{"compound": "amorphous Si71Zr23P6 oxide", "method": "r²SCAN+rVV10", "remark": "a learned potential made the glass; the cells have voids; this method failed its lab check; its conductivities tend to be low", "harmonic (Allen-Feldman) thermal conductivity at 100 K [W/mK]": 0.397, "harmonic (Allen-Feldman) thermal conductivity at 150 K [W/mK]": 0.527, "harmonic (Allen-Feldman) thermal conductivity at 200 K [W/mK]": 0.614, "harmonic (Allen-Feldman) thermal conductivity at 250 K [W/mK]": 0.678, "harmonic (Allen-Feldman) thermal conductivity at 400 K [W/mK]": 0.793, "harmonic (Allen-Feldman) thermal conductivity at 500 K [W/mK]": 0.837}
{"compound": "glassy antimony-tellurium (43 at.% Sb and 57 at.% Te)", "method": "r²SCAN+rVV10", "remark": "a learned potential made the glass; this method failed its lab check; its conductivities tend to be low", "harmonic (Allen-Feldman) thermal conductivity at 600 K [W/mK]": 0.161}
{"compound": "glassy (Al0.5B0.5)2O3", "method": "r²SCAN+rVV10", "remark": "a learned potential made the glass; this method failed its lab check; its conductivities tend to be low", "harmonic (Allen-Feldman) thermal conductivity at 600 K [W/mK]": 1.15}
{"compound": "glassy Ti-Pb-O (cation ratio Ti:Pb = 61:39)", "method": "r²SCAN+rVV10", "remark": "a learned potential made the glass; this method failed its lab check; its conductivities tend to be low", "harmonic (Allen-Feldman) thermal conductivity at 100 K [W/mK]": 0.335, "harmonic (Allen-Feldman) thermal conductivity at 150 K [W/mK]": 0.473, "harmonic (Allen-Feldman) thermal conductivity at 200 K [W/mK]": 0.574, "harmonic (Allen-Feldman) thermal conductivity at 250 K [W/mK]": 0.645, "harmonic (Allen-Feldman) thermal conductivity at 400 K [W/mK]": 0.760, "harmonic (Allen-Feldman) thermal conductivity at 500 K [W/mK]": 0.795}
{"compound": "glassy Bi-Nb-Ta-Ti-O (cation ratio Bi:Nb:Ta:Ti = 70:14:9:7)", "method": "r²SCAN+rVV10", "remark": "a learned potential made the glass; this method failed its lab check; its conductivities tend to be low", "harmonic (Allen-Feldman) thermal conductivity at 600 K [W/mK]": 0.647}
{"compound": "glassy germanium-tellurium-sulfur (5 at.% Ge, 45 at.% Te and 50 at.% S)", "method": "r²SCAN+rVV10", "remark": "a learned potential made the glass; this method failed its lab check; its conductivities tend to be low", "harmonic (Allen-Feldman) thermal conductivity at 600 K [W/mK]": 0.146}
{"compound": "glassy silicon-nitrogen-oxygen (47 at.% Si, 43 at.% N and 10 at.% O, mass density 2.589 g cm⁻³)", "method": "r²SCAN+rVV10", "remark": "a learned potential made the glass; this method failed its lab check; its conductivities tend to be low", "harmonic (Allen-Feldman) thermal conductivity at 100 K [W/mK]": 0.424, "harmonic (Allen-Feldman) thermal conductivity at 150 K [W/mK]": 0.663, "harmonic (Allen-Feldman) thermal conductivity at 200 K [W/mK]": 0.841, "harmonic (Allen-Feldman) thermal conductivity at 250 K [W/mK]": 0.970, "harmonic (Allen-Feldman) thermal conductivity at 400 K [W/mK]": 1.19, "harmonic (Allen-Feldman) thermal conductivity at 500 K [W/mK]": 1.26}
{"compound": "glassy Si-La-Al-O (cation ratio Si:La:Al = 60:24:16)", "method": "r²SCAN+rVV10", "remark": "a learned potential made the glass; this method failed its lab check; its conductivities tend to be low", "harmonic (Allen-Feldman) thermal conductivity at 100 K [W/mK]": 0.375, "harmonic (Allen-Feldman) thermal conductivity at 150 K [W/mK]": 0.511, "harmonic (Allen-Feldman) thermal conductivity at 200 K [W/mK]": 0.606, "harmonic (Allen-Feldman) thermal conductivity at 250 K [W/mK]": 0.676, "harmonic (Allen-Feldman) thermal conductivity at 400 K [W/mK]": 0.800, "harmonic (Allen-Feldman) thermal conductivity at 500 K [W/mK]": 0.845}
{"compound": "glassy Si29.6La5.1Al1.8O51.4N12.1", "method": "r²SCAN+rVV10", "remark": "a learned potential made the glass; this method failed its lab check; its conductivities tend to be low", "harmonic (Allen-Feldman) thermal conductivity at 100 K [W/mK]": 0.389, "harmonic (Allen-Feldman) thermal conductivity at 150 K [W/mK]": 0.560, "harmonic (Allen-Feldman) thermal conductivity at 200 K [W/mK]": 0.685, "harmonic (Allen-Feldman) thermal conductivity at 250 K [W/mK]": 0.776, "harmonic (Allen-Feldman) thermal conductivity at 400 K [W/mK]": 0.940, "harmonic (Allen-Feldman) thermal conductivity at 500 K [W/mK]": 0.999}
{"compound": "amorphous Sn60Ga21Al19 oxide", "method": "r²SCAN+rVV10", "remark": "a learned potential made the glass; this method failed its lab check; its conductivities tend to be low", "harmonic (Allen-Feldman) thermal conductivity at 600 K [W/mK]": 0.986}
{"compound": "amorphous As17Se58Te13S12", "method": "r²SCAN+rVV10", "remark": "a learned potential made the glass; this method failed its lab check; its conductivities tend to be low", "harmonic (Allen-Feldman) thermal conductivity at 600 K [W/mK]": 0.134}
{"compound": "amorphous Si65La35 oxynitride with 65% N", "method": "r²SCAN+rVV10", "remark": "a learned potential made the glass; this method failed its lab check; its conductivities tend to be low", "harmonic (Allen-Feldman) thermal conductivity at 600 K [W/mK]": 0.879}
{"compound": "glassy Hf-Ti-Si-Y-O (cation ratio Hf:Ti:Si:Y = 58:21:11:10)", "method": "r²SCAN+rVV10", "remark": "a learned potential made the glass; this method failed its lab check; its conductivities tend to be low", "harmonic (Allen-Feldman) thermal conductivity at 600 K [W/mK]": 0.962}
{"compound": "glassy In-Al-Zn-O (cation ratio In:Al:Zn = 59:32:9)", "method": "r²SCAN+rVV10", "remark": "a learned potential made the glass; this method failed its lab check; its conductivities tend to be low", "harmonic (Allen-Feldman) thermal conductivity at 100 K [W/mK]": 0.412, "harmonic (Allen-Feldman) thermal conductivity at 150 K [W/mK]": 0.552, "harmonic (Allen-Feldman) thermal conductivity at 200 K [W/mK]": 0.651, "harmonic (Allen-Feldman) thermal conductivity at 250 K [W/mK]": 0.721, "harmonic (Allen-Feldman) thermal conductivity at 400 K [W/mK]": 0.832, "harmonic (Allen-Feldman) thermal conductivity at 500 K [W/mK]": 0.866}
{"compound": "glassy Hf-Al-La-Zr-O (cation ratio Hf:Al:La:Zr = 42:22:19:17)", "method": "r²SCAN+rVV10", "remark": "a learned potential made the glass; this method failed its lab check; its conductivities tend to be low", "harmonic (Allen-Feldman) thermal conductivity at 100 K [W/mK]": 0.390, "harmonic (Allen-Feldman) thermal conductivity at 150 K [W/mK]": 0.552, "harmonic (Allen-Feldman) thermal conductivity at 200 K [W/mK]": 0.676, "harmonic (Allen-Feldman) thermal conductivity at 250 K [W/mK]": 0.766, "harmonic (Allen-Feldman) thermal conductivity at 400 K [W/mK]": 0.910, "harmonic (Allen-Feldman) thermal conductivity at 500 K [W/mK]": 0.955}
{"compound": "glassy ITZO (Sn:In:Zn = 65:21:14)", "method": "r²SCAN+rVV10", "remark": "a learned potential made the glass; this method failed its lab check; its conductivities tend to be low", "harmonic (Allen-Feldman) thermal conductivity at 100 K [W/mK]": 0.433, "harmonic (Allen-Feldman) thermal conductivity at 150 K [W/mK]": 0.575, "harmonic (Allen-Feldman) thermal conductivity at 200 K [W/mK]": 0.674, "harmonic (Allen-Feldman) thermal conductivity at 250 K [W/mK]": 0.744, "harmonic (Allen-Feldman) thermal conductivity at 400 K [W/mK]": 0.853, "harmonic (Allen-Feldman) thermal conductivity at 500 K [W/mK]": 0.886}
{"compound": "glassy Si0.177C0.823:H (21 at.% H, mass density 1.864 g cm⁻³)", "method": "r²SCAN+rVV10", "remark": "a learned potential made the glass; this method failed its lab check; its conductivities tend to be low", "harmonic (Allen-Feldman) thermal conductivity at 600 K [W/mK]": 1.08}
{"compound": "glassy Si:H (21 at.% H, mass density 2.302 g cm⁻³)", "method": "r²SCAN+rVV10", "remark": "a learned potential made the glass; this method failed its lab check; its conductivities tend to be low", "harmonic (Allen-Feldman) thermal conductivity at 100 K [W/mK]": 0.386, "harmonic (Allen-Feldman) thermal conductivity at 150 K [W/mK]": 0.501, "harmonic (Allen-Feldman) thermal conductivity at 200 K [W/mK]": 0.570, "harmonic (Allen-Feldman) thermal conductivity at 250 K [W/mK]": 0.613, "harmonic (Allen-Feldman) thermal conductivity at 400 K [W/mK]": 0.671, "harmonic (Allen-Feldman) thermal conductivity at 500 K [W/mK]": 0.688}
{"compound": "amorphous Ge20In20Te60", "method": "r²SCAN+rVV10", "remark": "a learned potential made the glass; this method failed its lab check; its conductivities tend to be low", "harmonic (Allen-Feldman) thermal conductivity at 100 K [W/mK]": 0.133, "harmonic (Allen-Feldman) thermal conductivity at 150 K [W/mK]": 0.139, "harmonic (Allen-Feldman) thermal conductivity at 200 K [W/mK]": 0.141, "harmonic (Allen-Feldman) thermal conductivity at 250 K [W/mK]": 0.142, "harmonic (Allen-Feldman) thermal conductivity at 400 K [W/mK]": 0.143, "harmonic (Allen-Feldman) thermal conductivity at 500 K [W/mK]": 0.143}
{"compound": "glassy (Zr0.57Si0.26Hf0.17)O2", "method": "r²SCAN+rVV10", "remark": "a learned potential made the glass; this method failed its lab check; its conductivities tend to be low", "harmonic (Allen-Feldman) thermal conductivity at 100 K [W/mK]": 0.410, "harmonic (Allen-Feldman) thermal conductivity at 150 K [W/mK]": 0.580, "harmonic (Allen-Feldman) thermal conductivity at 200 K [W/mK]": 0.703, "harmonic (Allen-Feldman) thermal conductivity at 250 K [W/mK]": 0.792, "harmonic (Allen-Feldman) thermal conductivity at 400 K [W/mK]": 0.937, "harmonic (Allen-Feldman) thermal conductivity at 500 K [W/mK]": 0.984}
{"compound": "glassy ZrO2", "method": "r²SCAN+rVV10", "remark": "a learned potential made the glass; this method failed its lab check; its conductivities tend to be low", "harmonic (Allen-Feldman) thermal conductivity at 600 K [W/mK]": 1.25}
{"compound": "glassy Al-Si-Mg-O (cation ratio Al:Si:Mg = 64:29:7)", "method": "r²SCAN+rVV10", "remark": "a learned potential made the glass; this method failed its lab check; its conductivities tend to be low", "harmonic (Allen-Feldman) thermal conductivity at 600 K [W/mK]": 1.51}
{"compound": "glassy antimony-tellurium-selenium (17 at.% Sb, 51 at.% Te and 32 at.% Se)", "method": "r²SCAN+rVV10", "remark": "a learned potential made the glass; this method failed its lab check; its conductivities tend to be low", "harmonic (Allen-Feldman) thermal conductivity at 100 K [W/mK]": 0.146, "harmonic (Allen-Feldman) thermal conductivity at 150 K [W/mK]": 0.152, "harmonic (Allen-Feldman) thermal conductivity at 200 K [W/mK]": 0.154, "harmonic (Allen-Feldman) thermal conductivity at 250 K [W/mK]": 0.155, "harmonic (Allen-Feldman) thermal conductivity at 400 K [W/mK]": 0.156, "harmonic (Allen-Feldman) thermal conductivity at 500 K [W/mK]": 0.157}
{"compound": "amorphous Ge36Se32Te32", "method": "r²SCAN+rVV10", "remark": "a learned potential made the glass; this method failed its lab check; its conductivities tend to be low", "harmonic (Allen-Feldman) thermal conductivity at 100 K [W/mK]": 0.130, "harmonic (Allen-Feldman) thermal conductivity at 150 K [W/mK]": 0.137, "harmonic (Allen-Feldman) thermal conductivity at 200 K [W/mK]": 0.139, "harmonic (Allen-Feldman) thermal conductivity at 250 K [W/mK]": 0.141, "harmonic (Allen-Feldman) thermal conductivity at 400 K [W/mK]": 0.142, "harmonic (Allen-Feldman) thermal conductivity at 500 K [W/mK]": 0.143}